First-principles data

r2SCAN predicts that the (011̄) face of VRu₂Ir (No. 1) (VIr termination above RuIr) has an electron work function of 5.0 eV.
r2SCAN gives the (101̄1) face of La₉In₃C₂ (No. 164) (La₆C₂ termination above La₃In₃) an electron work function of 2.9 eV.
r2SCAN predicts that the (0001) face of YNb₆Sn₆ (No. 191) (half a plane of Sn termination above Sn) has an electron work function of 5.0 eV.
r2SCAN predicts that the (001) surface of Tm3Ir (Pnma) (ending in Ir over Tm) has an electron work function of 3.4 eV.
r2SCAN predicts that the (100) face of TlTi₅Se₈ (No. 12) (Se termination above Ti) has an electron work function of 5.3 eV.
r2SCAN predicts that the (10-11) surface of BaAg6F12 (R-3m) (ending in half a plane of BaF2 over F) has an electron work function of 5.9 eV.
r2SCAN predicts that the (110) surface of LaRu4Sb12 (Im-3) (ending in Sb over 2 Sb) has an electron work function of 4.5 eV.
r2SCAN predicts that the (001) face of Bi₃TiO₇ (No. 20) (Bi₂O₃ termination above 2 O) has an electron work function of 4.4 eV.
r2SCAN predicts that the (010) face of SrMg₂Pt (No. 63) (Sr termination above 2 Mg) has an electron work function of 2.4 eV.
r2SCAN predicts that the (10-11) surface of CaCu5-type LaCu5 (P6/mmm) (ending in Cu over Cu and LaCu2) has an electron work function of 4.1 eV.
r2SCAN+rVV10 gives the (001) surface of Ba8AgN2 (C2/m) (ending in Ag over 3 Ba) an electron work function of 2.8 eV.
r2SCAN predicts that the (01-12) surface of Ti5Al2C3 (R-3m) (ending in Al over C) has an electron work function of 4.3 eV.
r2SCAN predicts that the (110) surface of Fe2B7 (Pbam) (ending in FeB3 over Fe2B2) has an electron work function of 4.7 eV.
r2SCAN predicts that the (0001) face of Li₂BaMg₂Si₂ (No. 166) (half a plane of Ba termination above Si) has an electron work function of 1.4 eV.
Experimentally, W2C (phase not stated) has a work function of 3.85 eV (polycrystal, carburised W wire, phase presumed W2C, Richardson constant A = 0.35 A/cm2/K2, thermionic emission). r2SCAN predicts that the (010) face of orthorhombic W₂C (W₂C termination above W₂C) has an electron work function of 4.3 eV.
r2SCAN predicts that the (011̄2) face of Nb₂Zn₃Al (No. 166) (Nb termination above ZnAl) has an electron work function of 3.6 eV.
r2SCAN gives the (210) face of antiperovskite Ca₃GeN (CaGe termination above Ca₂N) an electron work function of 3.1 eV.
As measured, SrRuO3 (perovskite, Pnma) has a work function of 5.2 eV. r2SCAN gives the (0001) face of SrRuO₃ (No. 167) (Ru termination above SrO₃) an electron work function of 4.1 eV.
r2SCAN gives the (101̄0) face of Eu₂Co₁₂P₇ (No. 174) (CoP termination above Co) an electron work function of 4.5 eV.
r2SCAN predicts that the (001) face of ScMn₂BC (No. 63) (half a plane of ScB termination above Mn) has an electron work function of 3.1 eV.
r2SCAN predicts that the (110) face of HfTaSn (No. 139) (Ta termination above HfSn) has an electron work function of 4.0 eV.
r2SCAN predicts that the (112̄0) face of TbPdIn (No. 189) (Tb termination above 3 Pd) has an electron work function of 3.7 eV.
r2SCAN gives the (0001) face of Sc₂Al (No. 194) (ScAl termination above Sc) an electron work function of 3.8 eV.
r2SCAN+rVV10 gives the (0001) face of CrTa₂Se₂S₄ (No. 160) (Se termination above Cr) an electron work function of 5.8 eV.
r2SCAN predicts that the (010) face of Pd₂B (No. 58) (Pd termination above B) has an electron work function of 4.5 eV.
r2SCAN predicts that the (110) face of TiCoB₃ (No. 63) (Ti termination above Co) has an electron work function of 3.9 eV.
r2SCAN gives the (111) face of Heusler YPd₂Sn (Pd termination above Sn) an electron work function of 4.5 eV.
r2SCAN gives the (100) face of CsCl-type TmTl (Tl termination above Tm) an electron work function of 4.0 eV.
r2SCAN predicts that the (112) face of TmZnSn₂ (No. 129) (Sn termination above Tm₂Zn₂Sn₂) has an electron work function of 4.1 eV.
r2SCAN gives the (100) face of MoCo₃Al₂ (No. 123) (3 Co termination above MoAl₂) an electron work function of 4.4 eV.
r2SCAN predicts that the (001) face of Ir₄Si₅ (No. 11) (Si termination above Si and 2 Ir) has an electron work function of 4.3 eV.
r2SCAN gives the (111) surface of PdSb2 (Pa-3) (ending in Sb over 4 Pd) an electron work function of 4.5 eV.